DFT results

Calculations on Cd2Al2SiGeO8F2 (space group C2) (-0.8% uniaxial strain along [010]) with WC yield a theoretical minimum vertical band gap of 2.597 eV.
Calculations on SnZrO3 (space group Amm2) with DD-r2SCANH yield a theoretical electronic band gap of 3.4 eV.
With GAM, we obtain for Ti4TaCrB4 (space group P3m1) (on the lattice of Ti4TaCrC4) a theoretical electronic band gap of 0.0 eV.
Calculations on TaMoTiC3 (space group C2/m) with PET-OMat-S (machine-learned potential) yield a GH of 180.5 GPa, a VRH-averaged elastic modulus E of 449.9 GPa, a frequency of the highest optical mode at Γ in the computed cell of 699.7 cm^-1, a total energy with respect to the Imm2-ordered phase of 3.040 meV/atom, a ν_VRH of 0.246 and an isotropic aggregate VP of 7.541 km s⁻¹.
Calculations on CuAu7 (space group I4/mmm) with SevenNet-l3i5 (machine-learned potential) yield an elastic modulus C44 of 14.68 GPa, a ν_VRH of 0.448, an isotropic aggregate VP of 3.018 km s⁻¹, a polycrystalline shear wave velocity of 0.924 km s⁻¹ and an elastic Debye temperature θD of 121.0 K.
Calculations on Mo2Au2O7 (space group P-1) (with the lattice vectors of Ag2Mo2O7) with PBEsol yield a GH of 16.31 GPa, a VRH-averaged elastic modulus E of 44.27 GPa, a ν_VRH of 0.357, an isotropic aggregate VP of 3.052 km s⁻¹, a polycrystalline shear wave velocity of 1.439 km s⁻¹ and an elastic Debye temperature θD of 203.1 K.
With HSE06, we obtain for NiGeF4 (space group C2/c) a theoretical electronic band gap of 4.6 eV.
Calculations on CdAu4Hf (space group C2/m) with PBEsol yield a ΔHf of -0.4 eV per atom.
With r2SCAN, we obtain for PbMgKCs (space group P21/m) a GH of 6.17 GPa, a VRH-averaged elastic modulus E of 15.71 GPa, a ν_VRH of 0.273, an isotropic aggregate VP of 2.286 km s⁻¹ and a polycrystalline shear wave velocity of 1.278 km s⁻¹.
With MVS, we obtain for Ba3Cd4Ge2 (space group C2/m) (on the lattice of Ba3Zn4Ge2) a N(E) within ~0.2 eV of EF of 0.570 states/eV per atom.
Calculations on CuMgAlSe3 (space group Cm) with PBEsol yield a V/N of 23 Å³ per atom.
Calculations on Pb4SSeTe2 (space group Imma) with r2SCAN yield an average electron effective mass of 0.15 m₀.
Calculations on Al4Ni2AgPt (space group Amm2) with MACE-MPA-0 (machine-learned potential) yield a bulk modulus K of 146 GPa.
Calculations on GeSeS (space group P4/mbm) with PBEsol yield a V/N of 20 Å³ per atom.
Calculations on MnFe2 (space group Fmmm) (-0.8% biaxial strain in the (001) plane) with MEAM (force field) yield a V/N of 12 Å³ per atom.
Calculations on TaTe2 (space group P63/mmc) with r2SCAN+rVV10 yield a ΔHf of -0.4 eV per atom.
With HSE06+D3, we obtain for C7H8N4S (space group P21) (-3% isotropic strain within the (001) plane) a theoretical electronic band gap of 3.6 eV.
With PBEsol, we obtain for Sn6Ag2AuPd (space group P2) a R at 589 nm of 77.63 %, a 589 nm refractive index of 2.087, an optical constant k at λ = 589 nm of 5.272, a 193 nm refractive index of 0.662 and an optical constant k at λ = 193 nm of 1.943.
With PBEsol, we obtain for Al4CoRu2 (space group R-3m) a ΔHf of -0.5 eV per atom.
With PET-OMat-S (machine-learned potential), we obtain for In7PAs4Sb2 (space group R3m) (+1.5% isotropic strain within the (10-10) plane) a V/N of 32 Å³ per atom.
With M06-SX, we obtain for Al6NP4As (space group P3m1) a theoretical minimum vertical band gap of 1.193 eV and a 50th-percentile optical transition energy of 5.898 eV.
With WC, we obtain for CoIrScGe (space group F-43m) (with the lattice vectors of ScIrCoSn) a net magnetic moment μ of 0.3 μB per atom.
With HSE06, we obtain for In3Cr4Hf (space group P4/mmm) (remark: doubtful: it relaxed to a cell whose proportions differ from the given one's by over 8%) an elastic modulus C13 of 68.66 GPa, an elastic modulus C33 of 82.01 GPa, an elastic modulus C44 of 64.44 GPa, a maximum local spin moment of 4.152 μ_B, a ν_VRH of 0.327 and an isotropic aggregate VP of 3.781 km s⁻¹.
With revTPSS, we obtain for Ti3Si (space group Fm-3m) a V/N of 15 Å³ per atom.
Calculations on Ba2Zn7Tl (space group P-4m2) with SCAN yield a N(E) within ~0.2 eV of EF of 0.592 states/eV per atom.
Calculations on PdPt4MgSb (space group P4/mmm) with PBEsol+DMFT yield a maximum dynamically screened moment of a d shell in the paramagnetic state of 0.018 μ_B, an instantaneous d-shell moment (maximum over sites) of 0.659 μ_B and a quasiparticle mass enhancement of 1.006.
With PBEsol, we obtain for Ga2CuAuLa (space group P4/nmm) (+1% isotropic strain within the (001) plane) a N(E) within ~0.2 eV of EF of 0.593 states/eV per atom and a direction-averaged in-plane stress σip (positive for tension) of 1.158 GPa.
Calculations on Ca4TeSF4 (space group Cmmm) with r2SCAN yield a cell parameter a of 5.432 Å, a unit-cell parameter b of 12.32 Å, a lattice parameter c of 5.434 Å, a density of 3.616 g cm⁻³, an avg. NN distance rNN of 2.509 Å and a shortest Ca nearest-neighbour distance of 2.325 Å.
Calculations on Hf4BP3 (space group Pm-3m) (under 1.5 GPa) with PBEsol+SOC yield a N(E) within ~0.2 eV of EF of 0.367 states/eV per atom.
With HSE06, we obtain for K2NiF4-type Ca2GeO4 (-0.75% isotropic strain within the (001) plane) a cell parameter a of 3.706 Å, a lattice parameter c of 11.78 Å, a density of 4.449 g cm⁻³, an avg. NN distance rNN of 1.985 Å, a shortest Ge nearest-neighbour distance of 1.853 Å and a distance from Ge to its farthest first-shell neighbor of 1.895 Å. Measurements on unstrained Ca2GeO4 (K2NiF4 type, I4/mmm) find a = 3.7, c = 11.88 Å (298 K, X-ray powder diffraction) and a density of 4.42 g/cm³ (298 K, X-ray density, X-ray powder diffraction).
Calculations on C6Al2Cl10N2S4 (space group P-1) with r2SCAN+D3(BJ) (remark: doubtful) yield a hole conductivity effective mass (directional harmonic mean) of 3.002 m₀.
Calculations on IrRuMo4WTa (space group Pmm2) with r2SCAN yield a ΔHf of -0.1 eV per atom.